1. ruthenium (0001) bearing a complete H adlayer in the fcc positions, surface Ru atom (bonded to 2 H and 9 Ru, and to Cl of the adsorbate; level with the adsorbate-free surface's top heavy atom; one of 3 alike) beside reacted Cl2 (split into 2 × Cl (on Ru)), coverage 0.99 × 10¹⁴ cm⁻²: r²SCAN on r²SCAN+rVV10 geometries (remark: other products may be lower) Bader charge on Ru in the ground state 0.22 e, Bader charge on Ru in the core-hole state, including the charge of the hole -0.10 e